Simulation summary

* yttrium scandium nitride YSc4N5 in I4/m, no. 87: PET-OMat-S (machine-learned potential) E_form -1.89 eV/atom
* HgSeTe2Zn2 in P3m1, no. 156: PBEsol bulk modulus B 49 GPa
* manganese cobalt arsenide MnCoAs4 in P2/m, no. 10, -2% biaxial strain in the (001) plane: PBEsol net spin moment 0.13 μB per atom
* CdSeTeZn in P3m1, no. 156: Stillinger-Weber (force field) (remark: without LO-TO splitting) highest Γ-point phonon frequency 297 cm^-1
* thorium boride ThB6 in Pm-3m, no. 221, +1.6% biaxial strain in the (001) plane, other dimensions held: PBEsol (remark: without LO-TO splitting) highest Γ-point phonon frequency 1303 cm^-1
* vanadium tantalum niobium oxide V2TaNbO8 in Immm, no. 71, no spin: PBE V/N 11.0 Å^3/atom
* tantalum vanadium oxide TaVO4 in P-421m, no. 113: LDA net spin moment 0.33 μB per atom
* cesium cobalt selenide Cs2CoSe2 in Ibam, no. 72, -1.6% biaxial strain in the (100) plane: PET-OMat-S (machine-learned potential) (remark: not the ground state) elastic strain energy 1.940 meV/atom, direction-averaged in-plane stress σip (positive for tension) -0.547 GPa
* GeHf4Si3 in Cmmm, no. 65: LAK (remark: doubtful: it includes the strain energy of another functional's geometry) E_form -0.30 eV/atom
* HfSSe, 2D slab: MACE-MPA-0 (machine-learned potential) lowest ω_opt(Γ) (< 0 if imaginary) 115.7 cm^-1
* Al2AsP in R3m, no. 160, +3% uniaxial strain along [0001]: PBE lowest ω_opt(Γ) (< 0 if imaginary) 93.96 cm^-1
* BIn5N6 in Cm, no. 8: PBE bulk modulus B 139 GPa